F-terminated amorphous HfO2 (6.7 F nm⁻²), reaction Ru(tmm)(CO)3 → Ru(tmm)(CO)2* + CO (Ru(tmm)(CO)3 = tricarbonyl(trimethylenemethane)ruthenium), 1.19 nm² supercell | r²SCAN+rVV10 (remark: one patch of a glass that a learned potential made; the slab has a lower form) | Ru-F distance at the transition state (a bond that the reaction forms): 2.66 Å | Ru-C distance at the transition state (a bond that the reaction breaks): 2.64 Å | lower bound on the transition state's imaginary frequency: 89 cm-1 | zero-point correction to the transition-state energy (relative to the separated reactants): -0.01 eV